DFT results

amorphous SiO2 with 4.1 OH per nm², HfCl4 adsorbed on a full inhibitor layer of butanoic acid (bound by nPrCOOH + OH* → C4H7O2* + H2O; 3.4 per nm²), 1.45 nm² cell, gas at 10 Pa by transition-state theory on optB88-vdW//r2SCAN+rVV10 (remark: not checked against measurements; one patch of a glass that a learned potential made; the slab has a lower form; with estimated vibrations) => log10 of the fractional coverage of physisorbed or chemisorbed intact molecules in equilibrium with the gas at 250 °C, not counting reactions 0.0
amorphous-phase InGaZnO4, O atom (bonded to 1 In and 3 Zn at 1.85 to 2.24 Å), melt-quench model no. 4, without defects by LAK on r2SCAN geometries (remark: such values missed their lab check; a learned potential made the glass) => ¹⁷O QCC (C_Q) 2.88 MHz